DFT results

At the DFT (PBE) level, the neutral Cu interstitial in silicon carbide in Imm2 (30-atom cell) shows a largest displacement of a host atom of 1.171 Å.
At the DFT-LDA level, the neutral Cu interstitial in ordered Tl2Ge0.5Sn0.5F6 in P-3m1 (36-atom cell) shows a largest displacement of a host atom of 0.432 Å.
According to r2SCAN meta-GGA, the neutral H interstitial in LiGaSiO4 in C2/m (28-atom cell) has a largest displacement of a host atom of 0.475 Å.
At the DFT (PBEsol) level, a neutral O self-interstitial in niobium dioxide in I41/a (24-atom cell) shows a largest displacement of a host atom of 1.161 Å.
According to PBE+D3(BJ), a neutral Mo self-interstitial in ordered W0.5Mo0.5S2 in P-6m2 (under -3% of biaxial strain in the (0001) plane, 24-atom cell) has a largest displacement of a host atom of 0.954 Å.
At the DFT (PBE) level, the neutral H interstitial in rutile magnesium fluoride (24-atom cell) shows a largest displacement of a host atom of 0.176 Å.
According to DFT (PBE), a neutral H interstitial in WSiC2 in P63mc (32-atom cell) has a largest displacement of a host atom of 0.073 Å.
At the DFT (PBEsol) level, a neutral P self-interstitial in indium phosphide (32-atom cell) shows a largest displacement of a host atom of 0.893 Å.
At the DFT (PBE) level, a neutral Li self-interstitial in Li16Nb2N8O in R-3 (27-atom cell) shows a largest displacement of a host atom of 0.184 Å.
At the r2SCAN+rVV10 level, a neutral B self-interstitial in boron nitride in P-6m2 (36-atom cell) shows a largest displacement of a host atom of 0.226 Å.
At the DFT (PBEsol) level, a neutral Li interstitial in K2BrCl in P4/mmm (32-atom cell) shows a largest displacement of a host atom of 0.437 Å.
At the r2SCAN meta-GGA level, a neutral Sb self-interstitial in ordered In0.25Ga0.5Al0.25Sb in R3m (32-atom cell) shows a largest displacement of a host atom of 2.232 Å.
At the DFT (PBE) level, a neutral O interstitial in MoN in P63/mmc (32-atom cell) shows a largest displacement of a host atom of 0.510 Å.
At the PBE+D3(BJ) level, the neutral H interstitial in HfTaS3Se in P3m1 (24-atom cell) shows a largest displacement of a host atom of 0.302 Å.
At the rev-vdW-DF2 level, a neutral O interstitial in MoVTe4 in P-6m2 (24-atom cell) shows a largest displacement of a host atom of 0.123 Å.
According to r2SCAN meta-GGA, the neutral Li interstitial in Cd4Hg2S3Se3 in P3m1 (36-atom cell) has a largest displacement of a host atom of 0.146 Å.
At the DFT (PBEsol) level, a neutral O vacancy (site 1 of 6) in SnSiGeO6 in P1 (27-atom cell) shows a largest displacement of a host atom of 0.491 Å.
At the DFT (PBEsol) level, a neutral Sn self-interstitial in SrSn2As2 in R-3m (under +1.6% of biaxial strain in the (0001) plane, 35-atom cell) shows a largest displacement of a host atom of 1.725 Å.
According to DFT (PBEsol), a neutral vacancy on the N sublattice in InGaNSb in R3m (28-atom cell) has a largest displacement of a host atom of 1.352 Å.
At the r2SCAN meta-GGA level, a neutral Pb self-interstitial in α-Na2MgPb (32-atom cell) shows a largest displacement of a host atom of 0.398 Å.
At the DFT (PBEsol) level, a neutral Bi interstitial in zinc-blende GaBi in F-43m (32-atom cell) shows a largest displacement of a host atom of 2.380 Å.
At the DFT (PBEsol) level, the neutral Li interstitial in Sr5CdO6 in Pmmm (24-atom cell) shows a largest displacement of a host atom of 0.466 Å.
According to DFT (PBE), the neutral Li interstitial in YSc2N3 in C2/m (24-atom cell) has a largest displacement of a host atom of 0.206 Å.
At the DFT (PBE) level, a neutral O self-interstitial in LiBa3Ru2O9 in P63/mmc (30-atom cell) (remark: not the ground state; doubtful) shows a largest displacement of a host atom of 0.592 Å.
According to PBE+D3(BJ), a neutral Br self-interstitial in AgScBr4 in R-3m (24-atom cell) has a largest displacement of a host atom of 0.470 Å.
According to rev-vdW-DF2, a neutral Te vacancy (next to 3 Mo) in MoTaTe4 in P-6m2 (24-atom cell) (remark: doubtful: the cells may differ in a second way, such as a distortion that only some of them made, so their differences needn't come from the stated change) has a largest displacement of a host atom of 0.126 Å.
According to DFT (PBEsol), a neutral Ge self-interstitial in ordered Ge0.625Si0.375 in R3m (32-atom cell) has a largest displacement of a host atom of 1.513 Å.
At the DFT (PBEsol) level, a neutral Sr self-interstitial in α-NaFeO2-type SrHfN2 (28-atom cell) shows a largest displacement of a host atom of 0.519 Å.
According to DFT (PBEsol), a neutral vacancy on the N sublattice (site 4 of 8) in ordered Mg0.75Zn0.25SiN2 in P1 (32-atom cell) has a largest displacement of a host atom of 0.147 Å.
At the DFT (PBEsol) level, a neutral In self-interstitial in Au2In3Sn in R3m (24-atom cell) shows a largest displacement of a host atom of 0.159 Å.
According to DFT (PBE), a neutral Sb self-interstitial in half-Heusler MnPtSb (24-atom cell) has a largest displacement of a host atom of 2.562 Å.
At the r2SCAN meta-GGA level, the neutral N interstitial in Al2Cu in P-3m1 (27-atom cell) shows a largest displacement of a host atom of 0.098 Å.